formula	theory	distance to the nearest N atom (at the easiest hop's saddle) [Å]	height above the clean surface's outermost atom (at the easiest hop's saddle) [Å]	Bader charge (at the easiest hop's saddle) [e]	magnitude of its Hirshfeld spin moment (at the easiest hop's saddle) [μB]
one Rh atom adsorbed on a monolayer of h-BN	r2SCAN+rVV10	2.11	2.06	0.11	0.95